Compound	Symmetry	Case	Theory	Remark	Surface energy per unit area [J/m2]
(010) Y$_{3}$GaSi$_{3}$ surface	Imm2, orthorhombic	10.4 Å thick layer	HSE06	doubtful: it includes the strain energy of another functional's geometry	1.60